With transition-state theory on rev-vdW-DF2//r2SCAN+rVV10, we obtain for the reaction Hf(NEtMe)4 → Hf(NEtMe)3* + NEtMe* (with further changes of bonds; Hf(NEtMe)4 = tetrakis(ethylmethylamido)hafnium) on Cu2O(100) with 5.6 bridging OH per nm² (a model of copper's native oxide) (1.43 nm² cell, gas at 10 Pa) (remark: this method missed its lab check on sticking probabilities; a higher saddle may lie on the way; an unconfirmed saddle; from a constrained structure, not a true saddle; with estimated vibrations) a decadic logarithm of the rate coefficient in s⁻¹ for reaction out of the adsorbed state at 250 °C of 7.5.
With ωB97M-V with measured sublimation enthalpies, we obtain for the MoBr4/HCOOH process for Mo, MoBr4(g) + 2 HCOOH(g) → Mo(s) + 2 CO2(g) + 4 HBr(g) (remark: this method missed its lab check) a 298 K reaction enthalpy of -0.48 eV.
Calculations on OH/RuSi(110), CsCl-type, Ru/Si-terminated surface (supercell area of 0.97 nm²) with RPBE//rev-vdW-DF2 (remark: not checked against measurements; the surface itself rearranges) yield a ΔEf per adsorbate at 14.4 nm^-2 vs. H2O(g) and H2(g), mean of 0.17 eV.
Calculations on an O atom (neighbours Zn at 1.96 Å (which has 4 O), Zn at 2.08 Å (4 O), In at 2.19 Å (6 O), In at 2.30 Å (4 O); 3.78 Å from the defect) at an O vacancy (charge +1; the missing O was bonded to 1 In and 2 Zn; nearest metals Zn at 1.8 Å, In at 2.0 Å, Zn at 2.3 Å, Zn at 3.4 Å and Zn at 3.5 Å) in a-InZnO (In:Zn = 1:1) with LAK on r2SCAN geometries (remark: a learned potential made the glass; this form is never the stable one in HSE06) yield a s-projected atomic spin population (PAW sphere) of 0.004 electrons and an on-site p spin magnetisation within the PAW radius of 0.052 electrons.
Calculations on an O atom (bonded to 1 In, 1 Ga and 2 Zn; 3.06 Å from the defect) at interstitial H (charge -1; as H on metal; nearest metals Zn at 1.6 Å, Ga at 1.8 Å, Zn at 2.8 Å, Zn at 2.9 Å and Ga at 2.9 Å) in In-Ga-Zn oxide (amorphous, 1:3:2 metal atomic ratio) with DFT (r2SCAN) (remark: not checked against measurements; a learned potential made the glass; usually not the lowest form at this charge; without the cell's charged background, about 0.2 eV higher per unit of positive charge; with the core hole its sign may differ) yield an initial-state contribution to the O 1s binding energy shift from the average over O atoms in the defect-free film of -0.27 eV and a defect-induced initial-state shift in the O 1s binding energy of the same atom of -0.20 eV.
With HSE06 on r2SCAN geometries, we obtain for a Zn atom (bonded to 4 O; 2.87 Å from the defect) at interstitial H (charge -1; as H on metal; nearest metals Zn at 1.7 Å, Zn at 1.8 Å, In at 2.7 Å, Zn at 2.7 Å and Zn at 2.9 Å) in a-InZnO (In:Zn = 1:3) (remark: such values missed their lab check; a learned potential made the glass; usually not the lowest form at this charge; the sign means little, as η is near 1) a ⁶⁷Zn quadrupolar coupling constant C_Q of -16.1 MHz.
Calculations on the band of the bend of GeH bonded to three Ge (4 modes per cell) at the reacting site after the step SiH3CH3(g) → SiH2CH3* + H* (at two bonded surface atoms (bare Ge and bare Ge)) on otherwise H-covered Ge(110) (1.4 nm² cell) with r2SCAN+rVV10 (remark: the product may have lower forms) yield an intensity-weighted harmonic frequency ΣI_iω_i/ΣI_i of 580 cm⁻¹ and a harmonic frequency of the deuterated isotopologue (D replacing H) of 415 cm⁻¹.
With optB88-vdW//rev-vdW-DF2, we obtain for the CH3CH2C(O)CHCHC + O → CH3CHC(O)CHCHC + OH reaction with all species adsorbed on Rh(211) (remark: not checked against measurements) a reaction energy relative to isolated adsorbed species, without coadsorbate interactions of -0.19 eV.
With HSE06 on r2SCAN geometries, we obtain for an O atom (bonded to 1 In, 1 Ga and 1 Zn; 3.74 Å from the defect) at interstitial H (charge -1; as a hydroxyl; nearest metals Zn at 2.4 Å, Zn at 2.4 Å, Zn at 2.5 Å, Zn at 2.5 Å and Ga at 2.6 Å) in low-density amorphous structure of InGaZnO4 at 4.75 grams per cubic centimetre (remark: such values missed their lab check; a learned potential made the glass; it may ionize in a larger cell; metals trap two of the electrons, and in HSE06 such forms are almost never as stable as charge +1) a ¹⁷O quadrupole coupling C_Q (eQV_zz/h) of 5.50 MHz.
Calculations on a free-standing (100) slab of cubic (Fm-3m) ZrO2 with 2 cation layers (unpassivated, symmetry enforced) with r2SCAN+rVV10 (remark: not checked against measurements; keeps its phase only while its symmetry is held; the k-mesh can miss a band edge) yield an Eea relative to the bulk conduction-band edge (mean of both sides) of 4.59 eV.
With DFT (r2SCAN), we obtain for an In atom (neighbours O at 2.12, 2.15, 2.19, 2.21, 2.26 and 2.43 Å; nearest metal Zn at 3.11 Å; 5.46 Å from the defect) at an O vacancy holding one H (charge 0; as H on metal; the missing O was bonded to 4 In; nearest metals In at 2.0 Å, In at 2.2 Å, In at 2.2 Å, In at 2.7 Å and Zn at 3.6 Å) in a-InZnO (In:Zn = 2:1) (remark: not checked against measurements; a learned potential made the glass; it may ionize in a larger cell; this method's Ga and In couplings were 30 to 70% too small in two measured radicals; the isotropic part lacks core polarization; this form is never the stable one in HSE06) an isotropic hyperfine interaction with the indium-115 nucleus of 109 MHz, a ¹¹⁵In hyperfine interaction along the principal axis of weakest coupling of 106 MHz, a principal hyperfine parameter Aii of ¹¹⁵In (second largest in magnitude) of 107 MHz and a principal hyperfine parameter Aii of ¹¹⁵In (largest in magnitude) of 113 MHz.
Calculations on a B-vacancy complex in carbon (C) (Fd-3m) (charge 0, spin 1/2, about Cs symmetry, nucleus: B with 3 C at 1.55 Å, part of the defect, 2.69 Å from the atom with the most spin) with hybrid DFT (HSE06) (remark: may be spin-contaminated; in a test radical the isotropic part was over 25% off the all-electron value) yield an isotropic ¹¹B hyperfine coupling constant of -3.80 MHz and a dipolar hyperfine coupling T of ¹¹B (A∥ = a_iso + 2T) of -0.79 MHz.
Calculations on an ordered monolayer of the thiol C4H10S (R-SH → RS* + ½ H2, R = butyl) on bare Au(111) surface (coverage 4.58 molecules nm⁻², 1 per surface cell) with rev-vdW-DF2 (remark: this kind of calculation missed its lab check; without the metal adatoms that real thiolates bind; such changes were mostly too negative; without the herringbone reconstruction) yield a work function shift relative to the uncoated surface of -1.49 eV.
With hybrid DFT (HSE06), we obtain for Ge_Se in free-standing monolayer 1T-PtSe2 (remark: such sites, shapes and spins missed their lab check) a N_↑ − N_↓ (q = -1) of 1 μ_B, a dNN(Ge–Pt), q = -1 of 2.45 Å, a Bader charge of the Ge atom in charge state -1 of 0.76 e, a N_↑ − N_↓ (q = -2) of 0.0 μ_B, a dNN(Ge–Pt), q = -2 of 2.53 Å and a Bader charge of the Ge atom in charge state -2 of 0.66 e.
With r2SCAN+rVV10, we obtain for layered hexagonal (held flat) Ga0.75Sc0.25N with Gd on 4.17% of the cation sites (stress-free, one quasi-random Ga34Sc12Gd2N48 cell) (remark: not checked against measurements) an a of 3.445 Å and a unit-cell parameter c of 4.601 Å.
Calculations on the loss of one H atom from adsorbed CH2OH to the Ni/Si-terminated NiSi(111) surface, leaving HCHO* and H* with harmonic transition-state theory on rev-vdW-DF2 (remark: this method missed its lab check on barriers) yield a log₁₀ of the forward rate constant kf (s⁻¹) at 200 °C of 10.7, a log₁₀ of the forward rate constant kf (s⁻¹) at 300 °C of 11.1, a log₁₀ of the forward rate constant kf (s⁻¹) at 400 °C of 11.3 and a base-10 logarithm of the per-site reverse rate constant in s⁻¹ at 300 °C and unit coverages of 1.4.
With ωB97M-V//r2SCAN+rVV10, we obtain for the reaction CHO2* + H* → H2 + CO2* at a full inhibitor layer of HCOOH (bound by HCOOH + NH2* → CHO2* + NH3; 4.3 per nm²) on a-Si3N4 slab terminated by NH2 (4.3 nm⁻²) and NH (4.3 nm⁻²) (surface cell area 1.16 nm²) (remark: r2SCAN+rVV10 missed its lab check on layers' densities and losses; its edge-sharing tetrahedra may be unusually reactive; one patch of a glass that a learned potential made; the gaseous product is hardly bound there; the slab has a lower form) a heat of reaction at the DFT energy level (ΔE), to adsorbed products of 3.23 eV.
Calculations on the reaction O-H* + Hf(NEtMe)4 → O-Hf(NEtMe)3* + HNEtMe (Hf(NEtMe)4 = tetrakis(ethylmethylamido)hafnium) at a full inhibitor layer of butylphosphonic acid (bound by BuPO3H2 + OH* → PC4H10O3* + H2O; 3.3 per nm²), less one molecule per cell, on amorphous HfO2 with 6.7 OH per nm² (1.19 nm² cell, gas at 10 Pa) with transition-state theory on ωB97M-V//r2SCAN+rVV10 (remark: not checked against measurements; one patch of a glass that a learned potential made; with estimated vibrations) yield a lg(r_net / s⁻¹) per site, competing pathways excluded, T = 150 °C of 4.0, a lg(r_net / s⁻¹) per site, competing pathways excluded, T = 250 °C of 3.0 and a lg(r_net / s⁻¹) per site, competing pathways excluded, T = 350 °C of 1.3.
With transition-state theory with Eckart tunneling on ωB97M-V//ωB97X-D3(BJ), we obtain for the gas-phase reaction RuCp2 + Si(CH3)(OSiH3)3 → Ru(CH3)Cp + Si(OSiH3)3(cyclo[CHCHCHCHCH]) (second reactant: a molecular model of a methyl; surface modeled: a low-k organosilicate) (remark: not checked against measurements; another of the model's groups binds in the highest saddle, which may lie too low; part of the path wasn't followed, so the barrier may be higher) a log10 of the reaction efficiency k/k_coll at 100 °C in the high-pressure limit of -53.2, a log10 of the reaction efficiency k/k_coll at 200 °C in the high-pressure limit of -43.4, a log10 of the reaction efficiency k/k_coll at 300 °C in the high-pressure limit of -36.9 and a log10 of the reaction efficiency k/k_coll at 400 °C in the high-pressure limit of -32.4.
With r2SCAN on HSE06 geometries, we obtain for the C interstitial in 2H-aluminium nitride (charge +3, spin 1/2, about C3v symmetry, nucleus: C with 3 N at 1.46 to 1.47 Å and 3 Al at 2.24 to 2.25 Å, part of the defect and with the most spin) (remark: this charge is never the stable one; a lower, rearranged state exists; in a test radical the isotropic part was over 25% off the all-electron value) an A_iso(¹³C) of 321 MHz and an anisotropic ¹³C HFC A_aniso (A∥ = A_iso + 2A_aniso) of 59.7 MHz.
Calculations on an In atom (bonded to 6 O at 2.12 to 2.27 Å) in amorphous In-Ga-Zn oxide (In:Ga:Zn = 2:2:1) (defect-free, quenched sample 1) with LAK on r2SCAN geometries (remark: such values missed their lab check, which had only other elements; a learned potential made the glass) yield a C_Q(¹¹⁵In) of 165 MHz.
With transition-state theory on rev-vdW-DF2//r2SCAN+rVV10, we obtain for the reaction H* + H* → H2(g) (recombinative desorption) at facing atoms of two dimer rows (Si-H and Si-H) on Si(001) 2×1 surface without co-adsorbates (2.36 nm² supercell) (remark: r2SCAN+rVV10 missed its lab check on barriers; a bare dimer is flat rather than buckled in some state; a spin crossing wasn't calculated; a state with two lone dangling bonds may have a lower, spin-polarized form; its electronic state is in doubt) a log10(k/s⁻¹) at 400 °C of -2.7, a log10(k/s⁻¹) at 600 °C of 1.0, a log10(k/s⁻¹) at 800 °C of 3.3 and a log10(k/s⁻¹) at 1000 °C of 5.0.
Calculations on the reaction Al(C2H5)2(EtCp)* → Al(C2H5)2* + (EtCp)* on Al/Ir-terminated IrAl(110) with RPBE//rev-vdW-DF2 yield an activation energy (Ea) relative to the adsorbed reactant state of 0.67 eV and a transition-state energy relative to the gas-phase reactant of -0.28 eV.
Calculations on the surface reaction CH3C(O)2CHC(CH3)O(ads) → acac(ads) + O(ads) on Ir(211) (acac: acetylacetonate) with rev-vdW-DF2 yield a C–O distance in the transition state, breaking bond of 1.84 Å, an absolute value of the transition-state imaginary frequency, frozen slab of 268 cm⁻¹, a net Bader charge of the adsorbate at the transition state of -1.15 e and a ΔE_ZPE‡ for the forward reaction of -0.03 eV.
With DFT (r2SCAN), we obtain for polar orthorhombic (Pca21) Hf0.5Zr0.5O2 with Al on 6.25% of the cation sites and Ta on 6.25% of the cation sites (stress-free, one quasi-random Hf14Zr14Al2Ta2O64 cell, single domain, axis 1 the long one and 3 along the polarization as counted from fluorite) (remark: not checked against measurements) a 33 component of the piezoelectric stress tensor e of -1.69 C/m2, a 31 component of the piezoelectric stress tensor e of -2.86 C/m2, a 32 component of the piezoelectric stress tensor e of -1.87 C/m2, a 15 component of the piezoelectric stress tensor e of -0.52 C/m2 and a 24 component of the piezoelectric stress tensor e of 0.75 C/m2.
With LAK + Boltzmann transport with a constant relaxation time, we obtain for Zr5RuSb3 (P6_3/mcm) (structure optimized with r2SCAN) (remark: the same calculation in r2SCAN missed its lab check on Hall coefficients for a constant mean free path; the mean Hall coefficient's sign depends on the scattering that is assumed) an ordinary Hall coefficient R0 at 295 K in a weak field parallel to a (negative for electron-like carriers) of 6.18 ×10⁻¹⁰ m³/C, a weak-field ordinary Hall constant at 295 K for a c-axis field (positive if hole-like) of -12.2 ×10⁻¹⁰ m³/C and an ordinary ⟨RH⟩ (295 K, B → 0, orientation average) of 0.046 ×10⁻¹⁰ m³/C.
With r2SCAN on r2SCAN+rVV10 geometries, we obtain for a free-standing (001) film of 6 cation layers cut from polar orthorhombic (Pca21) HfO2 (polar axis c, 1×2 cell, with 2 × (OH⁻ added on the positive face and H⁺ added on the negative face), doped with 1 La for Hf and 1 interstitial H per 52 Å² cell, dopants in the outermost cation layer at the polarization's negative face) (remark: not checked against measurements; sensitive to the arrangement of H) a change in the vacuum level difference across the slab relative to the undoped slab (positively polarised face minus negatively polarised face) of 0.48 eV.
With ωB97M-V//ωB97X-D3(BJ), we obtain for gaseous ScCl3(SMe2) (name: trichloro(dimethyl sulfide)scandium) a sulfur 3p content of the orbital vacated by vertical electron removal of 74 %, a hydrogen 1s content of the orbital vacated by vertical electron removal of 10 %, a scandium 3d content of the orbital vacated by vertical electron removal of 4 % and a root-mean-square (RMS) radius of the orbital from which the electron is removed in vertical ionization of 1.7 Å.
With ωB97M-V//ωB97X-D3(BJ), we obtain for the gas-phase dissociative ionization e⁻ + ZnH(hmds) → Zn(hmds)⁺ + H + 2 e⁻ (hmds: bis(trimethylsilyl)amido) (remark: not checked against measurements) a 0 K thermochemical threshold energy of 10.82 eV.
Calculations on the gas-phase dissociative electron attachment e⁻ + Zn(OtBu)2 → Zn(OtBu)⁻ + OtBu with PBE0-D3(BJ)//ωB97X-D3(BJ) (remark: not checked against measurements) yield a 0 K thermochemical threshold energy of 1.91 eV.
With r2SCAN-D4//ωB97X-D3(BJ), we obtain for gaseous FeCl2(CO)⁺ (sextet, cation of: carbonyldichloroiron) a change in electronic energy from sextet to quartet of 0.27 eV.
With rev-vdW-DF2//r2SCAN+rVV10, we obtain for the reaction Hf(NEtMe)4 → Hf(NEtMe)3* + NEtMe* (Hf(NEtMe)4 = tetrakis(ethylmethylamido)hafnium) at a full inhibitor layer of acetylacetone (enol) (bound by Hacac → C5H7O2* + ½ H2; 2.7 per nm²) on bare Cu(111) (1.48 nm² cell) (remark: not checked against measurements; the inhibitors move aside, over an unknown barrier; the top may be a constrained point on the way into the layer) an ETS − E(separated reactants) of 0.10 eV and a change in transition-state energy due to the inhibitor (inhibited − uninhibited, most favorable site on each) of 0.96 eV.